Simulation summary

tetragonal Ti2CrIr (space group P4/mmm), substitutional Ag impurity at the Ir site (Ag_Ir), 1 in 8; r²SCAN+rVV10 (remark: doubtful: the cells may be in different spin or electronic states, so their differences needn't come from the stated change); DOS within ~0.4 eV of E_F: 0.674 states/eV per atom; cell spin magnetic moment: 6.485 μB
cubic LaRh3In4 (space group Im-3m); LDA+SOC; DOS within ~0.4 eV of E_F: 1.174 states/eV per atom
rhombohedral La2Rh3Ge (space group R-3m); GGA-PBEsol; DOS within ~0.4 eV of E_F: 0.531 states/eV per atom
AgAl6 (space group C2/m); r²SCAN; DOS within ~0.4 eV of E_F: 0.343 states/eV per atom
Nb2CuC MAX phase, neutral Cu monovacancy (V_Cu), 32-atom cell; optB86b-vdW; DOS within ~0.4 eV of E_F: 0.681 states/eV per atom
trigonal La3RhAl3Sn2 (space group P31m), substitutional In impurity at the Sn site (In_Sn), 1 in 6; HSE; DOS within ~0.4 eV of E_F: 0.321 states/eV per atom
alpha-FeSi2, substitutional Bi impurity at the Si site (Bi_Si), 1 in 16; AM05; DOS within ~0.4 eV of E_F: 0.439 states/eV per atom; spin polarization near the Fermi level: 20.14 %; cell spin magnetic moment: 2.219 μB; maximum local spin moment: 0.534 μB
D022 TiAl3 (space group I4/mmm), Au substituting for Ti, 1 in 9; HSE; DOS within ~0.4 eV of E_F: 0.341 states/eV per atom
BaSrGa2Al2 (space group P4mm), neutral Ga vacancy (site 1 of 2), 24-atom cell; r²SCAN+SOC; DOS within ~0.4 eV of E_F: 0.412 states/eV per atom
Cs2AuCdO (space group P-1), neutral Au-on-Cd antisite, 30-atom cell; GGA-PBEsol; DOS within ~0.4 eV of E_F: 0.157 states/eV per atom
tetragonal Ca2RhNiGe2 (space group P-4m2), neutral Ni monovacancy (V_Ni), 24-atom cell; TASK; DOS within ~0.4 eV of E_F: 0.624 states/eV per atom
tetragonal BaYB12 (space group P4/mmm), substitutional Ga impurity at the B site (Ga_B) (site 1 of 3), 1 in 24; HSE12s+SOC; DOS within ~0.4 eV of E_F: 0.067 states/eV per atom